Computed values

Formula	Space group	Functional	Result
Ti6AuSb2	P-62m	r²SCAN	ε_2 at 0.5 eV excluding the intraband (Drude) term 41; ε_2 at 0.75 eV excluding the intraband (Drude) term 43; ε_2 at 1 eV excluding the intraband (Drude) term 38; ε_2 at 1.25 eV excluding the intraband (Drude) term 39; ε_2 at 1.5 eV excluding the intraband (Drude) term 28; ε_2 at 2 eV excluding the intraband (Drude) term 20
CaPd4Al6	P-6m2	r²SCAN	ε_2 at 3 eV excluding the intraband (Drude) term 7.7; ε_2 at 5 eV excluding the intraband (Drude) term 6.1
Rh₂PdS₄	Fd3̄m	r²SCAN	ε_2 at 3 eV excluding the intraband (Drude) term 16; ε_2 at 5 eV excluding the intraband (Drude) term 5.9
Sr2CoMnO6	I4/mmm	r2SCAN+U	ε_2 at 0.5 eV excluding the intraband (Drude) term 11; ε_2 at 0.75 eV excluding the intraband (Drude) term 3.7; ε_2 at 1 eV excluding the intraband (Drude) term 3.1; ε_2 at 1.25 eV excluding the intraband (Drude) term 2.2; ε_2 at 1.5 eV excluding the intraband (Drude) term 2.6; ε_2 at 2 eV excluding the intraband (Drude) term 6.3
SnPrLi	P6₃mc	r²SCAN	ε_2 at 0.5 eV excluding the intraband (Drude) term 15; ε_2 at 0.75 eV excluding the intraband (Drude) term 20; ε_2 at 1 eV excluding the intraband (Drude) term 18; ε_2 at 1.25 eV excluding the intraband (Drude) term 19; ε_2 at 1.5 eV excluding the intraband (Drude) term 18; ε_2 at 2 eV excluding the intraband (Drude) term 17
CuIrSr₂C	P4/mmm	r²SCAN	ε_2 at 0.5 eV excluding the intraband (Drude) term 7.7; ε_2 at 0.75 eV excluding the intraband (Drude) term 3.6; ε_2 at 1 eV excluding the intraband (Drude) term 6.2; ε_2 at 1.25 eV excluding the intraband (Drude) term 14; ε_2 at 1.5 eV excluding the intraband (Drude) term 18; ε_2 at 2 eV excluding the intraband (Drude) term 14
In₂MgBa₃	P4/mmm	r²SCAN	ε_2 at 0.5 eV excluding the intraband (Drude) term 50; ε_2 at 0.75 eV excluding the intraband (Drude) term 46; ε_2 at 1 eV excluding the intraband (Drude) term 24; ε_2 at 1.25 eV excluding the intraband (Drude) term 21; ε_2 at 1.5 eV excluding the intraband (Drude) term 19; ε_2 at 2 eV excluding the intraband (Drude) term 12
Ru₇Zr₄Ge₆	Im3̄m	r²SCAN	ε_2 at 3 eV excluding the intraband (Drude) term 22; ε_2 at 5 eV excluding the intraband (Drude) term 11
Al₃RuBa	Pm3̄m	r²SCAN	ε_2 at 3 eV excluding the intraband (Drude) term 15; ε_2 at 5 eV excluding the intraband (Drude) term 10
Sr8Pd3Pt2	Cmmm	r²SCAN	ε_2 at 3 eV excluding the intraband (Drude) term 4.2; ε_2 at 5 eV excluding the intraband (Drude) term 4.0
AlAu₆Cu₅	P2/m	r²SCAN	ε_2 at 0.5 eV excluding the intraband (Drude) term 68; ε_2 at 0.75 eV excluding the intraband (Drude) term 45; ε_2 at 1 eV excluding the intraband (Drude) term 21; ε_2 at 1.25 eV excluding the intraband (Drude) term 12; ε_2 at 1.5 eV excluding the intraband (Drude) term 7.1; ε_2 at 2 eV excluding the intraband (Drude) term 6.5
Cu₉Ti	C2/m	r²SCAN	ε_2 at 0.5 eV excluding the intraband (Drude) term 62; ε_2 at 0.75 eV excluding the intraband (Drude) term 62; ε_2 at 1 eV excluding the intraband (Drude) term 44; ε_2 at 1.25 eV excluding the intraband (Drude) term 36; ε_2 at 1.5 eV excluding the intraband (Drude) term 33; ε_2 at 2 eV excluding the intraband (Drude) term 30
CuAu9In2	P4/mmm	r²SCAN	ε_2 at 0.5 eV excluding the intraband (Drude) term 74; ε_2 at 0.75 eV excluding the intraband (Drude) term 24; ε_2 at 1 eV excluding the intraband (Drude) term 11; ε_2 at 1.25 eV excluding the intraband (Drude) term 6.3; ε_2 at 1.5 eV excluding the intraband (Drude) term 5.5; ε_2 at 2 eV excluding the intraband (Drude) term 7.9
Ga₂InPtLa	P4/nmm	r²SCAN	ε_2 at 0.5 eV excluding the intraband (Drude) term 47; ε_2 at 0.75 eV excluding the intraband (Drude) term 31; ε_2 at 1 eV excluding the intraband (Drude) term 24; ε_2 at 1.25 eV excluding the intraband (Drude) term 22; ε_2 at 1.5 eV excluding the intraband (Drude) term 31; ε_2 at 2 eV excluding the intraband (Drude) term 26
PtRhNi₂Si₂	P4mm	r²SCAN	ε_2 at 0.5 eV excluding the intraband (Drude) term 11; ε_2 at 0.75 eV excluding the intraband (Drude) term 16; ε_2 at 1 eV excluding the intraband (Drude) term 17; ε_2 at 1.25 eV excluding the intraband (Drude) term 16; ε_2 at 1.5 eV excluding the intraband (Drude) term 21; ε_2 at 2 eV excluding the intraband (Drude) term 21
SnPt₄Sb₃	Pmm2	r²SCAN	ε_2 at 0.5 eV excluding the intraband (Drude) term 100; ε_2 at 0.75 eV excluding the intraband (Drude) term 50; ε_2 at 1 eV excluding the intraband (Drude) term 37; ε_2 at 1.25 eV excluding the intraband (Drude) term 31; ε_2 at 1.5 eV excluding the intraband (Drude) term 29; ε_2 at 2 eV excluding the intraband (Drude) term 19
RhRu₅Ta₂	Pbam	r²SCAN	ε_2 at 3 eV excluding the intraband (Drude) term 32; ε_2 at 5 eV excluding the intraband (Drude) term 14
CuMg₄	I4/m	r²SCAN	ε_2 at 0.5 eV excluding the intraband (Drude) term 91; ε_2 at 0.75 eV excluding the intraband (Drude) term 70; ε_2 at 1 eV excluding the intraband (Drude) term 60; ε_2 at 1.25 eV excluding the intraband (Drude) term 46; ε_2 at 1.5 eV excluding the intraband (Drude) term 38; ε_2 at 2 eV excluding the intraband (Drude) term 14
Ga₂Ag₇Mg₃	I4/mmm	r²SCAN	ε_2 at 0.5 eV excluding the intraband (Drude) term 53; ε_2 at 0.75 eV excluding the intraband (Drude) term 54; ε_2 at 1 eV excluding the intraband (Drude) term 22; ε_2 at 1.25 eV excluding the intraband (Drude) term 9.1; ε_2 at 1.5 eV excluding the intraband (Drude) term 9.0; ε_2 at 2 eV excluding the intraband (Drude) term 13
GaCu₅Pt₆	Immm	r²SCAN	ε_2 at 0.5 eV excluding the intraband (Drude) term 46; ε_2 at 0.75 eV excluding the intraband (Drude) term 35; ε_2 at 1 eV excluding the intraband (Drude) term 28; ε_2 at 1.25 eV excluding the intraband (Drude) term 24; ε_2 at 1.5 eV excluding the intraband (Drude) term 19; ε_2 at 2 eV excluding the intraband (Drude) term 15
Pt₅Si	C2/m	r²SCAN	ε_2 at 3 eV excluding the intraband (Drude) term 13; ε_2 at 5 eV excluding the intraband (Drude) term 8.1
In₉Mg₂Sr₃	Immm	r²SCAN	ε_2 at 0.5 eV excluding the intraband (Drude) term 56; ε_2 at 0.75 eV excluding the intraband (Drude) term 33; ε_2 at 1 eV excluding the intraband (Drude) term 29; ε_2 at 1.25 eV excluding the intraband (Drude) term 28; ε_2 at 1.5 eV excluding the intraband (Drude) term 32; ε_2 at 2 eV excluding the intraband (Drude) term 28
Al₅Pd₂Y	Immm	r²SCAN	ε_2 at 3 eV excluding the intraband (Drude) term 14; ε_2 at 5 eV excluding the intraband (Drude) term 6.4
Ga₆La₂Ca	P6/mmm	r²SCAN	ε_2 at 0.5 eV excluding the intraband (Drude) term 32; ε_2 at 0.75 eV excluding the intraband (Drude) term 27; ε_2 at 1 eV excluding the intraband (Drude) term 24; ε_2 at 1.25 eV excluding the intraband (Drude) term 15; ε_2 at 1.5 eV excluding the intraband (Drude) term 22; ε_2 at 2 eV excluding the intraband (Drude) term 13